Calculated properties

According to r2SCAN, nickel substituting for cobalt in delafossite CoPtO2 (14.3% Ni doping) has a lattice parameter along the a axis of 2.825 Å, a cell parameter along the c axis of 17.88 Å, a doped-site bond distance d_avg, averaged over the 6 nearest neighbours of 1.959 Å and an atomic volume change ΔΩ/Ω_0 of 0.663 %. According to HISS, Ga4NiCoBa2 [P-1] (remark: doubtful: it includes the strain energy of another functional's geometry) has a formation energy referenced to the Cmcm phases of BaNiGa2 and BaCoGa2 of -2.483 meV atom⁻¹.